{"formula": "Ti4TlAlC2", "sg": "P-6m2", "xc": "r2SCAN", "calculated density [g/cm^3]": 6.37, "signed distance to the hull of all other phases (positive above) [meV atom⁻¹]": 7, "E_coh per atom [eV atom⁻¹]": 5.69, "density of states at the Fermi level [per eV per atom]": 0.28}
{"formula": "fergusonite neodymium orthoniobate", "xc": "HSE06", "calculated density [g/cm^3]": 6.25, "signed distance to the hull of all other phases (positive above) [meV atom⁻¹]": -90}
{"formula": "Y5Te7", "sg": "C2/m", "xc": "r2SCAN", "calculated density [g/cm^3]": 5.72, "signed distance to the hull of all other phases (positive above) [meV atom⁻¹]": 44, "E_coh per atom [eV atom⁻¹]": 4.69, "density of states at the Fermi level [per eV per atom]": 0.21}
{"formula": "TaNi2Ru", "sg": "P4/mmm", "xc": "r2SCAN", "calculated density [g/cm^3]": 12.87, "signed distance to the hull of all other phases (positive above) [meV atom⁻¹]": -5, "E_coh per atom [eV atom⁻¹]": 6.21, "density of states at the Fermi level [per eV per atom]": 0.64}
{"formula": "Li4Mn3Ti5O16", "sg": "Pm", "xc": "r2SCAN+U", "calculated density [g/cm^3]": 3.82, "signed distance to the hull of all other phases (positive above) [meV atom⁻¹]": 22}
{"formula": "Ca3MoO6", "sg": "P21/c", "xc": "r2SCAN", "calculated density [g/cm^3]": 4.06, "signed distance to the hull of all other phases (positive above) [meV atom⁻¹]": 8, "E_coh per atom [eV atom⁻¹]": 5.82}
{"formula": "CrB-type HfAl", "sg": "Cmcm", "measured": "density = 9.042 g/cm³ (X-ray)", "xc": "r2SCAN+rVV10", "calculated density [g/cm^3]": 9.15, "signed distance to the hull of all other phases (positive above) [meV atom⁻¹]": 22, "E_coh per atom [eV atom⁻¹]": 5.67, "density of states at the Fermi level [per eV per atom]": 0.50}
{"formula": "lithium iridate (Li2IrO3)", "sg": "P-1", "xc": "r2SCAN", "calculated density [g/cm^3]": 7.88, "signed distance to the hull of all other phases (positive above) [meV atom⁻¹]": 9}
{"formula": "TaNiB", "sg": "Cmcm", "xc": "r2SCAN+rVV10", "calculated density [g/cm^3]": 12.72, "signed distance to the hull of all other phases (positive above) [meV atom⁻¹]": 36, "E_coh per atom [eV atom⁻¹]": 7.17, "density of states at the Fermi level [per eV per atom]": 0.33}
{"formula": "Cs2AuZn", "sg": "R3m", "xc": "rev-vdW-DF2", "calculated density [g/cm^3]": 4.76, "signed distance to the hull of all other phases (positive above) [meV atom⁻¹]": 23, "density of states at the Fermi level [per eV per atom]": 0.61}
{"formula": "Hf12ZrN7", "sg": "R-3", "xc": "PBEsol", "calculated density [g/cm^3]": 13.05, "signed distance to the hull of all other phases (positive above) [meV atom⁻¹]": 72, "density of states at the Fermi level [per eV per atom]": 0.59}
{"formula": "Er2Rh12Ge7", "sg": "P-6", "xc": "r2SCAN", "calculated density [g/cm^3]": 10.62, "signed distance to the hull of all other phases (positive above) [meV atom⁻¹]": -3, "density of states at the Fermi level [per eV per atom]": 0.33}
{"formula": "RbAuS3", "sg": "C2/c", "xc": "r2SCAN+rVV10", "calculated density [g/cm^3]": 4.69, "signed distance to the hull of all other phases (positive above) [meV atom⁻¹]": 34, "E_coh per atom [eV atom⁻¹]": 3.30}
{"formula": "V5Si3N", "sg": "P63/mcm", "xc": "r2SCAN", "calculated density [g/cm^3]": 5.52, "signed distance to the hull of all other phases (positive above) [meV atom⁻¹]": 33, "E_coh per atom [eV atom⁻¹]": 5.46, "density of states at the Fermi level [per eV per atom]": 0.65}
{"formula": "SnAs3", "sg": "R-3m", "xc": "r2SCAN+rVV10", "calculated density [g/cm^3]": 5.99, "signed distance to the hull of all other phases (positive above) [meV atom⁻¹]": -12, "E_coh per atom [eV atom⁻¹]": 3.22, "density of states at the Fermi level [per eV per atom]": 0.23}
{"formula": "LaIr2B2C", "sg": "I4/mmm", "xc": "r2SCAN", "calculated density [g/cm^3]": 11.74, "signed distance to the hull of all other phases (positive above) [meV atom⁻¹]": 68, "E_coh per atom [eV atom⁻¹]": 7.00, "density of states at the Fermi level [per eV per atom]": 0.37}
{"formula": "aluminium sulphide (Al2S3)", "sg": "P-3m1", "measured": "Al2S3 (P61): cohesive energy = 4.59 eV per atom (heats of formation); Al2S3 (β, disordered-vacancy wurtzite type, P63mc): density = 2.495 g/cm³", "xc": "r2SCAN+rVV10", "calculated density [g/cm^3]": 2.68, "signed distance to the hull of all other phases (positive above) [meV atom⁻¹]": 79, "E_coh per atom [eV atom⁻¹]": 4.52}
{"formula": "Cs2TiAs2O8", "sg": "Pnma", "xc": "r2SCAN", "calculated density [g/cm^3]": 3.79, "signed distance to the hull of all other phases (positive above) [meV atom⁻¹]": 25, "E_coh per atom [eV atom⁻¹]": 4.71}
{"formula": "Nb2MnCo3", "sg": "P63/mmc", "xc": "r2SCAN", "calculated density [g/cm^3]": 8.75, "signed distance to the hull of all other phases (positive above) [meV atom⁻¹]": 119, "E_coh per atom [eV atom⁻¹]": 5.12, "density of states at the Fermi level [per eV per atom]": 1.21}
{"formula": "WC-type tantalum(IV) carbide", "case": "spin polarization neglected", "measured": "TaC (Fm-3m): density = 14.48 g/cm³ (theoretical density); TaC (cubic, Fm-3m): cohesive energy = 8.51 eV per atom (atomization energy from thermochemical data at 298 K)", "xc": "r2SCAN", "calculated density [g/cm^3]": 13.93, "E_coh per atom [eV atom⁻¹]": 8.03, "density of states at the Fermi level [per eV per atom]": 0.795}
{"formula": "Nd2Co3Al9", "sg": "Cmcm", "xc": "r2SCAN", "calculated density [g/cm^3]": 5.21, "signed distance to the hull of all other phases (positive above) [meV atom⁻¹]": 24, "density of states at the Fermi level [per eV per atom]": 0.45}
{"formula": "Ti5Nb", "sg": "Cm", "xc": "r2SCAN", "calculated density [g/cm^3]": 5.27, "signed distance to the hull of all other phases (positive above) [meV atom⁻¹]": 50, "E_coh per atom [eV atom⁻¹]": 4.93, "density of states at the Fermi level [per eV per atom]": 1.00}
{"formula": "Ca2IrSi", "sg": "R3m", "xc": "r2SCAN", "calculated density [g/cm^3]": 4.49, "signed distance to the hull of all other phases (positive above) [meV atom⁻¹]": 45, "E_coh per atom [eV atom⁻¹]": 4.67, "density of states at the Fermi level [per eV per atom]": 0.75}
{"formula": "BaTm2O4", "sg": "Cmcm", "xc": "r2SCAN", "calculated density [g/cm^3]": 8.46, "signed distance to the hull of all other phases (positive above) [meV atom⁻¹]": 46}
{"formula": "Pd3AuBi8", "sg": "R-3", "xc": "r2SCAN", "calculated density [g/cm^3]": 11.44, "signed distance to the hull of all other phases (positive above) [meV atom⁻¹]": 25, "E_coh per atom [eV atom⁻¹]": 2.97, "density of states at the Fermi level [per eV per atom]": 0.41}
{"formula": "Ir2B", "sg": "P63/mmc", "xc": "r2SCAN", "calculated density [g/cm^3]": 18.48, "signed distance to the hull of all other phases (positive above) [meV atom⁻¹]": 47, "E_coh per atom [eV atom⁻¹]": 6.97, "density of states at the Fermi level [per eV per atom]": 0.60}
{"formula": "Ag2BeGeS4", "sg": "I-4", "xc": "r2SCAN", "calculated density [g/cm^3]": 4.46, "signed distance to the hull of all other phases (positive above) [meV atom⁻¹]": -6, "E_coh per atom [eV atom⁻¹]": 3.67}
{"formula": "RhIn31Sb32", "sg": "P-43m", "xc": "r2SCAN+rVV10", "calculated density [g/cm^3]": 5.71, "signed distance to the hull of all other phases (positive above) [meV atom⁻¹]": 36, "E_coh per atom [eV atom⁻¹]": 2.95, "density of states at the Fermi level [per eV per atom]": 0.11}
{"formula": "marcasite-type osmium diantimonide", "measured": "density = 11.291 g/cm³ (loellingite)", "xc": "r2SCAN+rVV10", "calculated density [g/cm^3]": 11.16, "signed distance to the hull of all other phases (positive above) [meV atom⁻¹]": -62, "E_coh per atom [eV atom⁻¹]": 4.73}
{"formula": "Y4Mg3In", "sg": "Im-3m", "xc": "r2SCAN", "calculated density [g/cm^3]": 4.15, "signed distance to the hull of all other phases (positive above) [meV atom⁻¹]": 0, "E_coh per atom [eV atom⁻¹]": 3.27, "density of states at the Fermi level [per eV per atom]": 1.07}
{"formula": "Hf2Rh5Sn", "sg": "Pbam", "xc": "r2SCAN", "calculated density [g/cm^3]": 13.01, "signed distance to the hull of all other phases (positive above) [meV atom⁻¹]": -111, "E_coh per atom [eV atom⁻¹]": 6.32, "density of states at the Fermi level [per eV per atom]": 0.43}
{"formula": "rock-salt lanthanum monoantimonide", "measured": "cohesive energy = 913 kJ/mol, or 4.73 eV per atom (heats of formation)", "xc": "r2SCAN", "calculated density [g/cm^3]": 6.12, "E_coh per atom [eV atom⁻¹]": 4.77, "density of states at the Fermi level [per eV per atom]": 0.059}